Computed values

the gas-phase dissociation CH2C≡CH → C2H + CH2, parent molecule: propargyl radical / ωB97M-V//ωB97X-D3(BJ) (remark: not checked against measurements) / ΔE_diss(0 K) 6.44 eV
α-cristobalite SiO2(101) with 4.9 single silanols per nm², Cl atom (bonded to Nb; Cl-Nb 2.36 Å; one of 4 alike) of intact adsorbed NbCl5, coverage 0.61 per nm² / r2SCAN+rVV10 / height h above the top non-H atom of the adsorbate-free slab 2.0 Å
OH(ads) on Si₀.₅Ge₀.₅(100)-(2×1)-Cl, with two Cl per dimer, one on each atom, intact molecule, surface coverage 0.82 nm^-2 / HSE06-D3//r2SCAN+rVV10 (remark: not checked against measurements; one random arrangement of the alloy; a bond of the surface opens) / adsorption energy (negative if bound) -2.95 eV
bulk copper (space group Fm-3m), etch reaction Cu(s) + HCl(g) + CNCH3(g) → CuCl(CNCH3)(g) + 0.5 H2(g) / rev-vdW-DF2//r2SCAN+rVV10 (remark: only r2SCAN+rVV10 has a lab check's verdict) / energy change of the overall reaction per etched atom -0.45 eV
sinoite (Si₂ON₂), magnesium interstitial defect (Mgᵢ), optimal growth conditions for doping, Mg at -1.45 eV on a chemical-potential scale where the pure element is 0 / r2SCAN with HSE06 band edges (remark: a lower state may be missing; an unsure finite-size correction; not checked against measurements) / formation energy in the +2 charge state with the Fermi level at the valence band maximum -4.02 eV / defect formation energy with E_F halfway between the VBM and CBM 2.60 eV
polar orthorhombic (Pca2_1) HfO₂, Zr on 50% of cation sites, dopants filling adjacent cation planes in turn, planes normal to the polar phase's c axis, no applied stress or strain, modeled with a Hf₁₆Zr₁₆O₆₄ cell / LDA / calculated band-gap energy (counting any defect levels) 3.98 eV
amorphous HfO₂ with 6.7 OH/nm², reaction O-[C4H12NSi]* + HfCp(OMe)3 → O-Hf(C5H5)(OMe)2* + [C4H12NSi]OMe (HfCp(OMe)3 = (cyclopentadienyl)trimethoxohafnium) at a full inhibitor layer of bis(dimethylamino)dimethylsilane (bound by SiMe2(NMe2)2 + H* → SiC4H12N* + C2H7N; 1.7 per nm²), less one molecule per cell,, 1.19 nm² surface unit cell / r2SCAN+rVV10 (remark: one patch of a glass that a learned potential made) / QTAIM charge of the reacting Si atom at the transition state 3.09 e / QTAIM charge of the reacting Hf atom at the transition state 2.59 e
8-cation-layer free-standing (001) slab of α-PbO₂-structured GeO₂ (Pbcn), pristine surface, indexed using lattice parameters 4.3, 5.3 and 4.8 Å / r2SCAN+rVV10 (remark: the same calculation in HSE06 missed its lab check; the k-mesh can miss a band edge) / bulk-referenced ionization potential (average of the two surfaces) 8.11 eV
gas-phase reaction [AlCl2(NMe2)]2 → 2 AlCl2(NMe2) / ωB97M-V//PBE0-D3(BJ) (remark: not checked against measurements) / Δ_dissH(298 K) 277.0 kJ mol⁻¹ / reaction Gibbs free energy at 298 K and 1 bar 213 kJ mol⁻¹ / reaction Gibbs free energy at 500 K and 1 bar 169 kJ mol⁻¹ / reaction Gibbs free energy at 700 K and 1 bar 127 kJ mol⁻¹
orthorhombic La-Ni-Al compound LaNi₂Al₃ (space group Cmcm), r2SCAN-relaxed structure, c < b < a / r2SCAN with spin–orbit coupling / ρλ along the a axis at constant λ 15.5 ×10⁻¹⁶ Ω m² / ρ₀λ product along b (constant mean free path approximation) 21.3 ×10⁻¹⁶ Ω m² / ρ₀λ product along c (constant mean free path approximation) 24.1 ×10⁻¹⁶ Ω m² / resistivity scaling figure of merit ρλ (constant-λ approximation, from orientation-averaged σ) 19.6 ×10⁻¹⁶ Ω m²
bare RuAl(110), surface Ru atom (bonded to 6 Al and 4 Ru, and to Cl of the adsorbate; 0.1 Å above the adsorbate-free surface's top heavy atom; one of 2 alike) beside reacted AlMeCl2 (split into CH3AlCl (on Ru) and Cl (on Al and Ru)), coverage 1.00 per nm² / RPBE ΔSCF on r2SCAN+rVV10 geometries (remark: its lab check passed, but had no case like this; other products may be lower) / Ru 3d5/2 relative binding energy (substrate line set to zero) -0.05 eV
oxygen interstitial defect in amorphous In-Ga-Zn oxide of metal composition In:Ga:Zn = 3:1:1, site forming a peroxide O–O dimer in charge state 0, first O bound to In (2.19 Å) and In (2.25 Å), second to Zn (2.05 Å) and In (2.23 Å) / r2SCAN (remark: a learned potential made the glass; not checked against measurements, and a related check on crystals missed; a single hole may be bound too weakly; one site in one model; includes a lasting rearrangement of the glass) / effective correlation energy U -0.51 eV
In-N scission intermediate (InN model cluster: InCl₂(H₂O)-NH₂, etchant: H₃PO₄, solvent: water), 3 further explicit waters, etchant at 1 mol/L, a path on which the metal first binds the new group; at this point: with the bond whole and a new group other than water on the metal / ωB97M-V/SMD//B3LYP-D4 / WBI(In–N_leaving) 0.35 / IAO charge on the central In atom 1.32 e / IAO charge on the leaving N -0.81 e
2×1-reconstructed Si(001), otherwise H-terminated, reaction PH2* + H* → PH* + H2(g) (elimination from an adsorbed fragment; the group's H leaves with the other site's H, and its P atom bonds to that site) at neighbouring atoms of two dimers in one row (Si-PH2 and Si-H), surface cell area 2.36 nm² / transition-state theory on rev-vdW-DF2//r2SCAN+rVV10 (remark: not checked against measurements) / log10[k(400 °C)/s⁻¹] -1.7 / log10[k(600 °C)/s⁻¹] 2.2 / log10[k(800 °C)/s⁻¹] 4.7 / log10[k(1000 °C)/s⁻¹] 6.4
tin atom replacing selenium in a free-standing 2H-WSe₂ monolayer / HSE06 (remark: such values missed their lab check) / (+1/0) donor level above the valence band 0.18 eV / (+1/0) donor level below the conduction band 1.89 eV / (+1/0) charge transition level relative to the vacuum level -5.29 eV / (0/-1) acceptor level above the valence band 1.27 eV / (0/-1) acceptor level below the conduction band 0.80 eV / (0/-1) charge transition level relative to the vacuum level -4.20 eV
Ca-Hf co-doped wurtzite GaN with 8.33% Ca and 8.33% Hf on the cation sites, cell relaxed to zero stress, single Ga₄₀Ca₄Hf₄N₄₈ SQS, all units switched together via the layered hexagonal phase / LDA (remark: the same calculation in r2SCAN+rVV10 missed its lab check; real films switch at far lower fields) / forward intrinsic coercive field (maximum-slope estimate from the switching path) 30.7 MV/cm / intrinsic coercive field for backward switching, from the steepest slope of the energy path 27.7 MV/cm